amorphous SiO2 with 4.1 OH per nm², reaction O-H* + Ru(EtCp)(dmpd) → O-Ru(EtCp)* + Hdmpd (Ru(EtCp)(dmpd) = (2,4-dimethylpentadienyl)(ethylcyclopentadienyl)ruthenium) at a full inhibitor layer of bis(dimethylamino)dimethylsilane (bound by SiMe2(NMe2)2 + H* → SiC4H12N* + C2H7N; 2.1 per nm²), 1.45 nm² cell, gas at 10 Pa | transition-state theory on r2SCAN+rVV10 (remark: not checked against measurements; one patch of a glass that a learned potential made; the slab has a lower form; with estimated vibrations) | Arrhenius activation energy at 250 °C, relative to the adsorbed state: 1.18 eV | log10 of the prefactor of the reaction from the adsorbed state in s⁻¹ at 250 °C: 13.5 | log10 of the rate constant from the adsorbed state in s⁻¹ at 250 °C: 2.1 | log10 of the reverse rate constant in s⁻¹ at 250 °C: 11.0 | kB T² d ln k_des/dT for the gaseous product at 250 °C: 1.41 eV | log₁₀ of the Arrhenius prefactor for desorption of the gaseous reaction product, in s⁻¹, at 250 °C: 19.6
amorphous TiO₂ film surface with an areal OH density of 4.1/nm², reaction O-H* + HfCpCl3 → O-Hf(C5H5)Cl2* + HCl (HfCpCl3 = trichloro(cyclopentadienyl)hafnium), 10 Pa gas pressure, 1.46 nm² cell | transition-state theory on ωB97M-V//r2SCAN+rVV10 (remark: r2SCAN+rVV10 missed its lab check on sticking probabilities; one patch of a glass that a learned potential made; with estimated vibrations) | Arrhenius activation energy at 250 °C, relative to the adsorbed state: 0.66 eV | log10 of the rate constant from the adsorbed state in s⁻¹ at 250 °C: 6.6 | log10 of the reverse rate constant in s⁻¹ at 250 °C: 10.2 | log10 of the reactive sticking coefficient at 250 °C: 0.0
hydroxylated monoclinic ZrO2(-111), with 4.5 bridging OH per nm², reaction [C4H9O]* + Ru(tmm)(CO)3 → [C4H9O]Ru(tmm)(CO)2* + CO (Ru(tmm)(CO)3 = tricarbonyl(trimethylenemethane)ruthenium) at a full inhibitor layer of butanal (bound by butanal + H* → C4H9O*; 3.0 per nm²), 1.33 nm² cell, gas at 10 Pa | transition-state theory on optB88-vdW//r2SCAN+rVV10 (remark: not checked against measurements; an unconfirmed saddle; with estimated vibrations) | Arrhenius activation energy at 250 °C, relative to the adsorbed state: 2.02 eV | log10 of the rate constant from the adsorbed state in s⁻¹ at 250 °C: -6.3 | log10 of the reverse rate constant in s⁻¹ at 250 °C: 12.8 | log10 of the reactive sticking coefficient at 250 °C: -17.6
amorphous HfO₂ film surface with an areal OH density of 6.7/nm², reaction O-H* + Hf(NMe2)4 → O-Hf(NMe2)3* + HNMe2 (Hf(NMe2)4 = tetrakis(dimethylamido)hafnium) at a full inhibitor layer of chlorotrimethylsilane (bound by SiMe3Cl + H* → SiC3H9* + HCl; 2.5 per nm²), 10 Pa gas pressure, 1.19 nm² cell | transition-state theory on r2SCAN+rVV10 (remark: not checked against measurements; a surface atom is drawn up, over an unknown barrier; from a constrained structure, not a true saddle; one patch of a glass that a learned potential made; the true top may be higher; with estimated vibrations) | Arrhenius activation energy at 250 °C, relative to the adsorbed state: 1.65 eV | log10 of the prefactor of the reaction from the adsorbed state in s⁻¹ at 250 °C: 9.9 | log10 of the rate constant from the adsorbed state in s⁻¹ at 250 °C: -6.0 | log10 of the reverse rate constant in s⁻¹ at 250 °C: 3.9 | log10 of the reactive sticking coefficient at 250 °C: -17.5
bare Mo(110), reaction Mo(NtBu)2(NMe2)2 → Mo(NtBu)2(NMe2)* + NMe2* (Mo(NtBu)2(NMe2)2 = bis(tert-butylimido)bis(dimethylamido)molybdenum) at a full inhibitor layer of ethanol (bound by EtOH → C2H5O* + ½ H2; 5.9 per nm²), less one molecule per cell,, 1.54 nm² cell, gas at 10 Pa | transition-state theory on rev-vdW-DF2//r2SCAN+rVV10 (remark: not checked against measurements; a lower path may exist; from a constrained structure, not a true saddle; the inhibitors move aside, over an unknown barrier; the reference layer relaxed to a lower form; with estimated vibrations) | Arrhenius activation energy at 250 °C, relative to the adsorbed state: 2.37 eV | log10 of the rate constant from the adsorbed state in s⁻¹ at 250 °C: -14.3 | base-10 logarithm of the per-site forward rate in s⁻¹ at 250 °C, assuming no reverse reaction: -24.8
clean (110) facet of W, reaction AlMe2(OiPr) → AlC4H10O* + CH3* (AlMe2(OiPr) = isopropoxodimethylaluminium) at a full inhibitor layer of aniline (bound by aniline → C6H6N* + ½ H2; 2.0 per nm²), 10 Pa gas pressure, 1.48 nm² cell | transition-state theory on optB88-vdW//r2SCAN+rVV10 (remark: not checked against measurements; a higher saddle may lie on the way; with estimated vibrations) | Arrhenius activation energy at 250 °C, relative to the adsorbed state: 0.20 eV | log10 of the rate constant from the adsorbed state in s⁻¹ at 250 °C: 11.1 | log10 of the reverse rate constant in s⁻¹ at 250 °C: 10.4 | base-10 logarithm of the per-site forward rate in s⁻¹ at 250 °C, assuming no reverse reaction: 4.3
amorphous Si₃N₄, surface groups: 4.3 NH₂/nm² + 4.3 NH/nm², reaction [C6H4N3]* + Mo(CO)6 → [C6H4N3]Mo(CO)5* + CO at a full inhibitor layer of benzotriazole (bound by benzotriazole + NH2* → C6H4N3* + NH3; 3.4 per nm²), less one molecule per cell,, 10 Pa gas pressure, 1.16 nm² cell | transition-state theory on ωB97M-V//r2SCAN+rVV10 (remark: not checked against measurements; an unconfirmed saddle; its edge-sharing tetrahedra may be unusually reactive; one patch of a glass that a learned potential made; the slab has a lower form; with estimated vibrations) | Arrhenius activation energy at 250 °C, relative to the adsorbed state: 1.25 eV | log10 of the rate constant from the adsorbed state in s⁻¹ at 250 °C: 0.8 | log10 of the reverse rate constant in s⁻¹ at 250 °C: 9.4 | log10 of the reactive sticking coefficient at 250 °C: -9.2
amorphous Al2O3 with 7.2 OH per nm², carrying the product of Mo(cht)(CO)3 → Mo(cht)(CO)2* + CO, reaction Mo(cht)(CO)2* + H2 → Mo(cht)(CO)2(H2) (which leaves the surface), 10 Pa gas pressure, 1.11 nm² cell | transition-state theory on HSE06-D3(BJ)//r2SCAN+rVV10 (remark: not checked against measurements; one patch of a glass that a learned potential made; the slab has a lower form) | Arrhenius activation energy at 250 °C, relative to the adsorbed state: 0.86 eV | log10 of the rate constant from the adsorbed state in s⁻¹ at 250 °C: 3.6 | log10 of the reverse rate constant in s⁻¹ at 250 °C: 9.2 | kB T² d ln k_des/dT for the gaseous product at 250 °C: 0.95 eV | common logarithm of k_des in s⁻¹ for the volatile product at 250 °C: 9.4 | log10 of the reactive sticking coefficient at 250 °C: -9.4
Si(100)-(2×1), with one OH and one H on each dimer, and every OH on the same side of the row, reaction Mo(CO)6 → Mo(CO)5* + CO, 1.18 nm² cell, gas at 10 Pa | transition-state theory on optB88-vdW//r2SCAN+rVV10 (remark: r2SCAN+rVV10 missed its lab check on sticking probabilities) | Arrhenius activation energy at 250 °C, relative to the adsorbed state: 1.27 eV | log10 of the rate constant from the adsorbed state in s⁻¹ at 250 °C: 0.6 | log10 of the reverse rate constant in s⁻¹ at 250 °C: 8.5 | log10 of the reactive sticking coefficient at 250 °C: -11.6
clean (0001) facet of Ru, reaction RuO4 → RuO3* + O* at a full inhibitor layer of HCOOH (bound by HCOOH → CHO2* + ½ H2; 7.6 per nm²), less one molecule per cell,, 10 Pa gas pressure, 1.57 nm² cell | transition-state theory on r2SCAN+rVV10 (remark: not checked against measurements; its electronic state is in doubt; the inhibitors move aside, over an unknown barrier; with estimated vibrations) | Arrhenius activation energy at 250 °C, relative to the adsorbed state: 0.91 eV | log10 of the prefactor of the reaction from the adsorbed state in s⁻¹ at 250 °C: 13.2 | log10 of the rate constant from the adsorbed state in s⁻¹ at 250 °C: 4.4 | log10 of the reverse rate constant in s⁻¹ at 250 °C: 6.8 | base-10 logarithm of the per-site forward rate in s⁻¹ at 250 °C, assuming no reverse reaction: 4.0
clean (111) facet of Cu, reaction [C5H7O2]* + Hf(NEtMe)4 → NEtMe* + [C5H7O2]Hf(NEtMe)3* (Hf(NEtMe)4 = tetrakis(ethylmethylamido)hafnium) at a full inhibitor layer of acetylacetone (enol) (bound by Hacac → C5H7O2* + ½ H2; 2.7 per nm²), less one molecule per cell,, 10 Pa gas pressure, 1.48 nm² cell | transition-state theory on r2SCAN+rVV10 (remark: not checked against measurements; from a constrained structure, not a true saddle; with estimated vibrations) | Arrhenius activation energy at 250 °C, relative to the adsorbed state: 0.02 eV | log10 of the prefactor of the reaction from the adsorbed state in s⁻¹ at 250 °C: 12.4 | log10 of the rate constant from the adsorbed state in s⁻¹ at 250 °C: 12.2 | base-10 logarithm of the per-site forward rate in s⁻¹ at 250 °C, assuming no reverse reaction: 4.1
clean (100)-oriented TiN surface, reaction RuCp2 → C10H9Ru* + H* (by C-H scission, on the surface's metal atoms; RuCp2 = bis(cyclopentadienyl)ruthenium) at a full inhibitor layer of acetic acid (bound by AcOH → C2H3O2* + ½ H2; 5.6 per nm²), less one molecule per cell,, 10 Pa gas pressure, 1.78 nm² cell | transition-state theory on rev-vdW-DF2//r2SCAN+rVV10 (remark: not checked against measurements; from a constrained structure, not a true saddle; with estimated vibrations) | Arrhenius activation energy at 250 °C, relative to the adsorbed state: 1.40 eV | log10 of the rate constant from the adsorbed state in s⁻¹ at 250 °C: -0.7 | log10 of the reactive sticking coefficient at 250 °C: -10.1
OH-terminated a-MoO₃ (4.1 OH/nm²) as a model for molybdenum native oxide, reaction Ru(tmm)(CO)3 → Ru(tmm)(CO)2* + CO (Ru(tmm)(CO)3 = tricarbonyl(trimethylenemethane)ruthenium) at a full inhibitor layer of (dimethylamino)trimethylsilane (bound by SiMe3(NMe2) + H* → SiC3H9* + C2H7N; 2.7 per nm²), 10 Pa gas pressure, 1.46 nm² cell | transition-state theory on rev-vdW-DF2//r2SCAN+rVV10 (remark: not checked against measurements; one patch of a glass that a learned potential made; with estimated vibrations) | Arrhenius activation energy at 250 °C, relative to the adsorbed state: 2.03 eV | log10 of the rate constant from the adsorbed state in s⁻¹ at 250 °C: -6.1 | log10 of the reverse rate constant in s⁻¹ at 250 °C: 10.4 | kB T² d ln k_des/dT for the gaseous product at 250 °C: 0.16 eV | common logarithm of k_des in s⁻¹ for the volatile product at 250 °C: 12.4 | log10 of the reactive sticking coefficient at 250 °C: -20.7
amorphous WO3 with 4.1 OH per nm² (a model of tungsten's native oxide), reaction O-H* + RuCpEt(CO)2 → O-Ru(C5H5)(CO)2* + C2H6 (RuCpEt(CO)2 = dicarbonyl(cyclopentadienyl)(ethyl)ruthenium), 1.46 nm² cell, gas at 10 Pa | transition-state theory on rev-vdW-DF2//r2SCAN+rVV10 (remark: this method missed its lab check on sticking probabilities; a lower path may exist; one patch of a glass that a learned potential made) | Arrhenius activation energy at 250 °C, relative to the adsorbed state: 0.58 eV | log10 of the rate constant from the adsorbed state in s⁻¹ at 250 °C: 7.6 | log10 of the reverse rate constant in s⁻¹ at 250 °C: -3.9 | log10 of the reactive sticking coefficient at 250 °C: -5.3
clean Ge(100)-p(2×2) with buckled dimers, reaction SiH2Cl2 → SiH2Cl* + Cl*, 10 Pa gas pressure, 1.28 nm² cell | transition-state theory on HSE06-D3(BJ)//r2SCAN+rVV10 (remark: r2SCAN+rVV10 missed its lab check on sticking probabilities; a lower path may exist) | Arrhenius activation energy at 250 °C, relative to the adsorbed state: 0.31 eV | log10 of the rate constant from the adsorbed state in s⁻¹ at 250 °C: 8.9 | log10 of the reverse rate constant in s⁻¹ at 250 °C: 0.4 | base-10 logarithm of the per-site forward rate in s⁻¹ at 250 °C, assuming no reverse reaction: 2.7
amorphous Ta₂O₅ film surface with an areal OH density of 4.7/nm², reaction O-H* + Ru(EtCp)2 → O-Ru(EtCp)* + EtCpH (Ru(EtCp)2 = bis(ethylcyclopentadienyl)ruthenium) at a full inhibitor layer of (dimethylamino)trimethylsilane (bound by SiMe3(NMe2) + H* → SiC3H9* + C2H7N; 3.9 per nm²), less one molecule per cell,, 10 Pa gas pressure, 1.27 nm² cell | transition-state theory on rev-vdW-DF2//r2SCAN+rVV10 (remark: not checked against measurements; crowded by its periodic images; one patch of a glass that a learned potential made; the slab has a lower form; with estimated vibrations) | Arrhenius activation energy at 250 °C, relative to the adsorbed state: 2.61 eV | log10 of the rate constant from the adsorbed state in s⁻¹ at 250 °C: -13.1
Cu2O(100) with 5.6 bridging OH per nm² (a model of copper's native oxide), reaction [C4H9O3P]H* + Hf(NMe2)4 → [C4H9O3P]Hf(NMe2)3* + HNMe2 (Hf(NMe2)4 = tetrakis(dimethylamido)hafnium) at a full inhibitor layer of butylphosphonic acid (bound by BuPO3H2 + OH* → PC4H10O3* + H2O; 5.6 per nm²), less one molecule per cell,, 1.43 nm² cell, gas at 10 Pa | transition-state theory on rev-vdW-DF2//r2SCAN+rVV10 (remark: not checked against measurements; a higher saddle may lie on the way; a surface atom is drawn up, over an unknown barrier; from a constrained structure, not a true saddle; includes a rearrangement of the surface; the reference layer relaxed to a lower form; the top may be a constrained point on the way into the layer; with estimated vibrations) | Arrhenius activation energy at 250 °C, relative to the adsorbed state: 2.49 eV | log10 of the rate constant from the adsorbed state in s⁻¹ at 250 °C: -14.1 | log10 of the reactive sticking coefficient at 250 °C: -28.2